We ran ωB97M-V//ωB97X-D3(BJ) on the gas-phase dissociative electron attachment e⁻ + GaMeBr2 → GaBr2 + CH3⁻ (remark: not checked against measurements) and found that its thermochemical threshold Eth(0 K) is 3.05 eV.

We ran r2SCAN-D4//ωB97X-D3(BJ) on the gas-phase dissociative electron attachment e⁻ + Ni(acac)2 → Ni(acac)⁻ + acac (acac: acetylacetonato) (remark: not checked against measurements; a ground state's spin is unsure) and found that its thermochemical threshold Eth(0 K) is 3.60 eV.

When the gas-phase ion-pair dissociation e⁻ + MoSF → MoF⁺ + S⁻ + e⁻ is calculated with PBE0-D3(BJ)//ωB97X-D3(BJ) (remark: not checked against measurements), the thermochemical threshold Eth(0 K) is 10.46 eV.

When the dissociative attachment process e + CH3CCl3 → Cl⁻ + CH3CCl2 in the gas phase (parent molecule: 1,1,1-trichloroethane) is calculated with CCSD(T)//ωB97X-D3(BJ) (remark: not checked against measurements), the thermochemical threshold Eth(0 K) is -0.39 eV.

We ran B2GP-PLYP-D3(BJ)//ωB97X-D3(BJ) on Cl⁺ fragment ion production via e⁻ + FeCl(CO)2 → Fe(CO)2 + Cl⁺ + 2e⁻ in the gas phase (remark: not checked against measurements; the double hybrid and the other functionals disagree; a ground state's spin is unsure; spin-contaminated) and found that its thermochemical threshold Eth(0 K) is 16.33 eV.

We ran CCSD(T)//ωB97X-D3(BJ) on the gas-phase electron-impact dissociative ionization HfF + e⁻ → F⁺ + Hf + 2e⁻ (remark: not checked against measurements; an atom's spin-orbit lowering may be too small) and found that its thermochemical threshold Eth(0 K) is 24.26 eV.

We ran CCSD(T)//ωB97X-D3(BJ) on the reaction C2H5I(g) + e⁻ → CH2I(g) + CH3⁺(g) + 2e⁻ (parent molecule: iodoethane) and found that its thermochemical threshold Eth(0 K) is 13.58 eV.

We ran PBE0-D3(BJ)//ωB97X-D3(BJ) on the gas-phase dissociative ionization e⁻ + SiMe2(OEt)2 → SiMe(OEt)2 + CH3⁺ + 2 e⁻ (remark: not checked against measurements) and found that its thermochemical threshold Eth(0 K) is 13.89 eV.

We ran B2GP-PLYP-D3(BJ)//ωB97X-D3(BJ) on the Ge(OH)2⁺ + O + 2e⁻ channel in electron ionization of gaseous GeO(OH)2 (remark: not checked against measurements) and found that its thermochemical threshold Eth(0 K) is 13.18 eV.

When the gas-phase dissociative ionization e⁻ + WOI2 → WOI + I⁺ + 2 e⁻ is calculated with CCSD(T)//ωB97X-D3(BJ) (remark: not checked against measurements; some of this molecule's thresholds have a large triples correction; includes a large, rough spin-orbit shift), the thermochemical threshold Eth(0 K) is 13.54 eV.

When the dissociative attachment process e + CoH(CO)3 → H⁻ + Co(CO)3 in the gas phase is calculated with CCSD(T)//ωB97X-D3(BJ) (remark: not checked against measurements; some of this molecule's thresholds have a large triples correction; spin-contaminated), the thermochemical threshold Eth(0 K) is 1.94 eV.

When the gas-phase dissociative electron attachment e⁻ + AlBr3(NHMe2) → AlBr3⁻ + HNMe2 is calculated with ωB97M-V//ωB97X-D3(BJ) (remark: not checked against measurements), the thermochemical threshold Eth(0 K) is 0.39 eV.

We ran PBE0-D3(BJ)//ωB97X-D3(BJ) on the gas-phase dissociative electron attachment e⁻ + TiF2(NMe2)2 → TiF2(NMe2) + NMe2⁻ (remark: not checked against measurements) and found that its thermochemical threshold Eth(0 K) is 2.64 eV.

When the gas-phase ion-pair formation e⁻ + WOCl4(NHMe2) → WOCl3(NHMe2)⁺ + Cl⁻ + e⁻ is calculated with r2SCAN-D4//ωB97X-D3(BJ) (remark: not checked against measurements), the thermochemical threshold Eth(0 K) is 6.35 eV.

We ran r2SCAN-D4//ωB97X-D3(BJ) on formation of a rearranged SiH(C2H4)⁺ ion via e⁻ + SiH2(C2H4) → SiH(C2H4)⁺ + H + 2e⁻ in the gas phase (remark: not checked against measurements) and found that its thermochemical threshold Eth(0 K) is 10.80 eV.

We ran r2SCAN-D4//ωB97X-D3(BJ) on the gas-phase ion-pair formation e⁻ + ZrCpH2 → ZrH2⁺ + Cp⁻ + e⁻ (remark: not checked against measurements) and found that its thermochemical threshold Eth(0 K) is 9.92 eV.

When the gas-phase ion-pair formation e⁻ + LaCl3(NCMe) → LaCl2(NCMe)⁺ + Cl⁻ + e⁻ (NCMe: acetonitrile) is calculated with B2GP-PLYP-D3(BJ)//ωB97X-D3(BJ) (remark: not checked against measurements), the thermochemical threshold Eth(0 K) is 6.96 eV.

When the gas-phase dissociative electron attachment e⁻ + Ta(NtBu)(OH)2 → Ta(NtBu)(OH) + OH⁻ is calculated with r2SCAN-D4//ωB97X-D3(BJ) (remark: not checked against measurements), the thermochemical threshold Eth(0 K) is 3.95 eV.

We ran B2GP-PLYP-D3(BJ)//ωB97X-D3(BJ) on the gas-phase dissociative electron attachment e⁻ + SnH3(SiMe3) → SnH2(SiMe3) + H⁻ (remark: not checked against measurements) and found that its thermochemical threshold Eth(0 K) is 2.52 eV.

We ran CCSD(T)//ωB97X-D3(BJ) on the gas-phase electron-impact dissociative ionization CrF + e⁻ → F⁺ + Cr + 2e⁻ (remark: not checked against measurements) and found that its thermochemical threshold Eth(0 K) is 22.36 eV.

When the O-loss channel forming CrOF⁻ in DEA to gaseous CrO2F is calculated with r2SCAN-D4//ωB97X-D3(BJ) (remark: not checked against measurements; the double hybrid and the other functionals disagree), the thermochemical threshold Eth(0 K) is 3.67 eV.

We ran r2SCAN-D4//ωB97X-D3(BJ) on the gas-phase dissociative ionization e⁻ + SnH(OMe)2 → Sn(OMe)2⁺ (rearranged) + H + 2 e⁻ (remark: not checked against measurements) and found that its thermochemical threshold Eth(0 K) is 9.29 eV.

We ran B2GP-PLYP-D3(BJ)//ωB97X-D3(BJ) on electron attachment to an isolated WO2(OH) molecule with dissociation into neutral WO2 and the OH⁻ anion (remark: not checked against measurements) and found that its thermochemical threshold Eth(0 K) is 3.59 eV.

When the gas-phase dissociative ionization e⁻ + Mo(OEt) → Mo + OEt⁺ (rearranged) + 2 e⁻ is calculated with PBE0-D3(BJ)//ωB97X-D3(BJ) (remark: not checked against measurements), the thermochemical threshold Eth(0 K) is 9.26 eV.

We ran B2GP-PLYP-D3(BJ)//ωB97X-D3(BJ) on the gas-phase ion-pair formation e⁻ + AcOnBu → CH3C(O)OCH2⁻ + nPr⁺ (rearranged) + e⁻ (parent molecule: butyl acetate) (remark: not checked against measurements) and found that its thermochemical threshold Eth(0 K) is 10.40 eV.

When the gas-phase ion-pair dissociation e⁻ + MoOS → MoO⁺ + S⁻ + e⁻ is calculated with ωB97M-V//ωB97X-D3(BJ) (remark: not checked against measurements; a ground state's spin is unsure), the thermochemical threshold Eth(0 K) is 10.05 eV.

When the gas-phase dissociative ionization e⁻ + AlMe2(OCH2CF3) → AlMe2⁺ + OCH2CF3 + 2 e⁻ is calculated with ωB97M-V//ωB97X-D3(BJ) (remark: not checked against measurements), the thermochemical threshold Eth(0 K) is 11.25 eV.

When the gas-phase dissociative ionization e⁻ + Hf(NH2)2(NMe2)2 → Hf(NH2)2(NMe2) + NMe2⁺ + 2 e⁻ is calculated with r2SCAN-D4//ωB97X-D3(BJ) (remark: not checked against measurements; a ground state's spin is unsure; the ion is taken intact, though it has a lower isomer), the thermochemical threshold Eth(0 K) is 12.40 eV.

When the gas-phase dissociative ionization e⁻ + GaMe2I → GaMe2 + I⁺ + 2 e⁻ is calculated with r2SCAN-D4//ωB97X-D3(BJ) (remark: not checked against measurements), the thermochemical threshold Eth(0 K) is 13.80 eV.

We ran ωB97M-V//ωB97X-D3(BJ) on the gas-phase dissociative electron attachment e⁻ + GeMe2(CF3) → GeMe2 + CF3⁻ (remark: not checked against measurements; a structure keeps a stray imaginary mode) and found that its thermochemical threshold Eth(0 K) is 0.29 eV.

When the gas-phase dissociative ionization e⁻ + SiMe2(OSiMe3) → SiMe2 + OSiMe3⁺ (rearranged) + 2 e⁻ is calculated with CCSD(T)//ωB97X-D3(BJ) (remark: not checked against measurements), the thermochemical threshold Eth(0 K) is 10.62 eV.

When the gas-phase ion-pair formation e⁻ + ZrF4(NHMe2) → ZrF3(NHMe2)⁺ + F⁻ + e⁻ is calculated with ωB97M-V//ωB97X-D3(BJ) (remark: not checked against measurements), the thermochemical threshold Eth(0 K) is 9.10 eV.